Simulation summary

r²SCAN+rVV10 gives the chromium indium arsenide Cr₂InAs₃ in R3m a density of 6.11 g/cm³, an energy above competing phases of 171 meV/atom, a cohesive energy of 3.44 eV/atom and a states at Fermi level of 0.35 per eV per atom.
r²SCAN+rVV10 predicts that Au2WSiTe5 in P-1 has a density of 8.18 g/cm³, an energy above competing phases of 138 meV/atom, a cohesive energy of 3.69 eV/atom and a states at Fermi level of 0.19 per eV per atom.
DFT-r2SCAN gives gadolinium tantalate in P2/c a density of 8.81 g/cm³, an energy above competing phases of -63 meV/atom and a cohesive energy of 7.40 eV/atom.
DFT-r2SCAN predicts that the indium oxide In₃O₅ in P1 has a density of 6.66 g/cm³, an energy above competing phases of 85 meV/atom and a cohesive energy of 4.33 eV/atom.
DFT-r2SCAN predicts that the bismuth manganese oxide BiMnO₄ in I4₁/amd has a density of 6.50 g/cm³, an energy above competing phases of 109 meV/atom and a cohesive energy of 4.30 eV/atom.
DFT-r2SCAN predicts that R-niobium(V) oxide in C2/m has a density of 4.50 g/cm³ and a cohesive energy of 6.75 eV/atom. Experiment gives Nb2O5 (phase not stated) a density of 4.55 g/cm³ and a cohesive energy of 6.85 eV per atom (atomization enthalpy at 298 K, from measured heats, thermochemical cycle).
r²SCAN+rVV10 gives Y2Te2S in Pnma a density of 5.24 g/cm³, an energy above competing phases of 110 meV/atom and a cohesive energy of 5.18 eV/atom.
r²SCAN+rVV10 gives AlSnN in P-3m1 a density of 5.32 g/cm³, a cohesive energy of 4.57 eV/atom and a states at Fermi level of 0.29 per eV per atom.
DFT-r2SCAN predicts that FeInTeO₆ in P4̄2₁m has a density of 6.29 g/cm³, an energy above competing phases of 23 meV/atom and a cohesive energy of 4.41 eV/atom.
DFT-r2SCAN gives CuInO in Cc a density of 7.78 g/cm³, an energy above competing phases of 77 meV/atom, a cohesive energy of 4.01 eV/atom and a states at Fermi level of 0.11 per eV per atom.
r²SCAN+rVV10 gives ScAs₃Se₆ in R3̄m a density of 5.47 g/cm³, an energy above competing phases of 133 meV/atom, a cohesive energy of 3.42 eV/atom and a states at Fermi level of 0.02 per eV per atom.
DFT-r2SCAN gives the copper gallium silicide CuGa₂Si₂ in Cmcm a density of 4.77 g/cm³, a cohesive energy of 3.77 eV/atom and a states at Fermi level of 0.239 per eV per atom.
DFT-r2SCAN gives the lanthanum indium oxide LaIn₃O₆ in Ia3̄ a density of 6.70 g/cm³, an energy above competing phases of 112 meV/atom and a cohesive energy of 5.03 eV/atom.
DFT-r2SCAN gives the tantalum boride Ta₅B₃ in P2/m a density of 15.01 g/cm³, an energy above competing phases of 15 meV/atom, a cohesive energy of 7.97 eV/atom and a states at Fermi level of 0.35 per eV per atom.
DFT-r2SCAN gives intermetallic Mn₂ZnAl in I4/mmm a density of 6.16 g/cm³, an energy above competing phases of 33 meV/atom, a cohesive energy of 3.07 eV/atom and a states at Fermi level of 0.56 per eV per atom.
DFT-r2SCAN predicts that Sr₂CuNiCoFeN₄ in P1 has a density of 5.61 g/cm³, an energy above competing phases of 132 meV/atom, a cohesive energy of 4.38 eV/atom and a states at Fermi level of 0.05 per eV per atom.
DFT-r2SCAN predicts that Co3NiIn6 in P3m1 (no spin) has a density of 8.82 g/cm³, a cohesive energy of 3.27 eV/atom and a states at Fermi level of 0.864 per eV per atom.
DFT-r2SCAN gives AlGe5 in Pmma a density of 4.96 g/cm³, an energy above competing phases of 19 meV/atom, a cohesive energy of 3.81 eV/atom and a states at Fermi level of 0.08 per eV per atom.
r²SCAN+rVV10 gives Sn₂VO₄F in P2₁/c a density of 5.78 g/cm³, an energy above competing phases of 34 meV/atom and a cohesive energy of 5.21 eV/atom.
DFT-r2SCAN gives BaCdPF in P4/nmm a density of 5.53 g/cm³, an energy above competing phases of -8 meV/atom and a cohesive energy of 3.89 eV/atom.
r²SCAN+rVV10 predicts that the platinum hafnium sulfide PtHf₂S₅ in P6₃/mmc has a density of 6.35 g/cm³, an energy above competing phases of 249 meV/atom, a cohesive energy of 5.59 eV/atom and a states at Fermi level of 0.25 per eV per atom.
r²SCAN+U+rVV10 predicts that Co₂ClF₃ in P2/m has a density of 4.38 g/cm³ and an energy above competing phases of 30 meV/atom.
DFT-r2SCAN predicts that Co2Al2Si in Pbcn (no spin) has a density of 5.35 g/cm³, a cohesive energy of 4.57 eV/atom and a states at Fermi level of 0.274 per eV per atom.
DFT-r2SCAN gives Ti₇Nb₂Mn₁₂AlSn₂ in P3̄m1 a density of 6.36 g/cm³, a cohesive energy of 4.06 eV/atom and a states at Fermi level of 0.641 per eV per atom.
r²SCAN+U predicts that the lutetium nickel oxide Lu₂NiO₅ in P1̄ has a density of 8.39 g/cm³ and an energy above competing phases of 165 meV/atom.
r²SCAN+U+rVV10 predicts that Cu₅FeGa₄Rh₂O₁₃ in P6̄m2 has a density of 6.36 g/cm³ and an energy above competing phases of 46 meV/atom.
r²SCAN+rVV10 predicts that Cu5Se3 in I4/mmm has a density of 6.82 g/cm³, an energy above competing phases of 140 meV/atom, a cohesive energy of 3.63 eV/atom and a states at Fermi level of 0.81 per eV per atom.
DFT-r2SCAN predicts that Ca3O2 in Cmcm has a density of 2.55 g/cm³, an energy above competing phases of 46 meV/atom, a cohesive energy of 4.92 eV/atom and a states at Fermi level of 0.20 per eV per atom.
r²SCAN+rVV10 predicts that PtOF₂ in Pbcn has a density of 9.04 g/cm³, an energy above competing phases of 5 meV/atom and a cohesive energy of 3.84 eV/atom.
r²SCAN+rVV10 predicts that NbVS3 in P-1 has a density of 4.60 g/cm³, an energy above competing phases of 5 meV/atom, a cohesive energy of 5.55 eV/atom and a states at Fermi level of 0.11 per eV per atom.
r²SCAN+rVV10 predicts that the lanthanum palladium antimonide LaPdSb₃ in Pbcm has a density of 7.79 g/cm³, an energy above competing phases of -11 meV/atom, a cohesive energy of 4.24 eV/atom and a states at Fermi level of 0.24 per eV per atom.
r²SCAN+U+rVV10 predicts that FeSnSe₂O₆ in P1̄ has a density of 4.98 g/cm³ and an energy above competing phases of 67 meV/atom.